First-principles data

PBEsol + Landauer transport gives bcc Mo bicrystal containing interstitial C at an asymmetric Σ75 boundary, (3 -4 0)∥(2 -11 10), misoriented by 52.2° (site no. 26 of 140 in order of increasing energy from a machine-learning potential, 0.67 solutes per nm²) (remark: the same calculation in r2SCAN missed its lab check on pure metals' clean boundaries) an additional specific resistance due to the solute of 0.006 fΩ m², an area-specific resistance of 0.912 fΩ m², a mean electron reflectivity seen from the (3 -4 0) grain of 52.9 %, a mean electron reflectivity seen from the (2 -11 10) grain of 52.2 % and a Landauer conductance divided by cross-sectional area of 0.5765 ×10¹⁵ S/m².
RPBE//r2SCAN+rVV10 predicts that methanesulfonic acid adsorbed on bare Cu(111) (0.88 nm² cell) (remark: not checked against measurements) has an energy change on adsorption of the intact molecule (negative if bound) of 0.23 eV.
DFT (r2SCAN) gives a Ga atom (bonded to 4 O; 3.36 Å from the defect) at interstitial H (charge +1; as a hydroxyl; nearest metals Zn at 2.4 Å, Zn at 2.5 Å, Zn at 2.7 Å, In at 3.1 Å and Ga at 3.4 Å) in low-density a-InGaZnO4 model with ρ = 5.53 g·cm⁻³ (remark: not checked against measurements; a learned potential made the glass; includes a lasting rearrangement of the glass; without the cell's charged background, about 0.2 eV higher per unit of positive charge; with the core hole its sign may differ) a Ga 1s binding energy shift without final-state effects, relative to the Ga average in the defect-free film of 0.17 eV and an initial-state Ga 1s core-level binding energy shift relative to the same atom in the defect-free structure of 0.03 eV.
DFT (r2SCAN) predicts that an O atom (neighbours Zn at 1.92 Å (which has 4 O), Zn at 1.97 Å (4 O), Zn at 2.01 Å (4 O), In at 2.29 Å (6 O)) in a-InGaZnO (In:Ga:Zn = 1:1:2) (quenched structure 6, no defects) (remark: not checked against measurements; a learned potential made the glass) has an O 1s binding energy shift without final-state effects, relative to the O average in the defect-free film of -0.08 eV.